Simulation summary

We ran r2SCAN on SrCdSn (P63mc, hexagonal) and found that its lowest zone-center optical phonon frequency (negative if imaginary) is 65.70 cm-1.